Q: What does DFT (r2SCAN) give for a pair of substitutional silicon (replacing copper) and interstitial hydrogen atoms in Cu in Fm-3m, No. 225 (3.99 Å pair in a 108-site cell, 1 host atom common to both first shells, H–Cu coordination number 6) (remark: not checked against measurements)?
A: The Eb (positive if bound) is -0.005 eV.